DFT results

zircon-type LuCrO4 by r2SCAN => formation enthalpy -2.77 eV per atom